{"formula": "non-crystalline InGaZnO4 formed by cooling at 270 kelvin per picosecond", "case": "nearest metal to an H on metal at an O vacancy holding two H (charge +2)", "xc": "HSE06 on r2SCAN geometries", "remark": "such values missed their lab check; a learned potential made the glass; some sites include a lasting rearrangement of the glass", "average absolute value of e²qQ/h (C_Q) for ⁷¹Ga at 5 such sites occupied by gallium [MHz]": 18.6, "smallest magnitude of the ⁷¹Ga quadrupole coupling constant C_Q over 5 sites where the metal is Ga [MHz]": 10.7, "magnitude of the strongest ⁷¹Ga NMR quadrupolar coupling C_Q among 5 such Ga sites [MHz]": 28.7, "1σ spread in the absolute ⁷¹Ga quadrupole coupling constant C_Q across 5 sites where the atom is Ga [MHz]": 6.6}